With DFT-PBEsol, we obtain for an Al substitutional on Ge in a sheet of GeSe (3.7% Al substitution) (remark: doubtful) an electron affinity of 3.83 eV.
Calculations on a Ga substitutional on Mn in a sheet of CaMnCl₄ (substituted fraction x = 1/6) with DFT-HSE06 yield an electron affinity of 4.87 eV.
Calculations on the (010) facet of Bi₂SSe₂ [Pnma] (film 8.1 angstroms in thickness) with DFT-HSE06 yield an electron affinity of 3.77 eV.
Calculations on the (100) facet of ordered Mg₀.₅Cd₀.₅S₀.₅Se₀.₅ [Pmn2₁] (film 4.2 angstroms in thickness) with r2SCAN+rVV10 yield an electron affinity of 3.33 eV.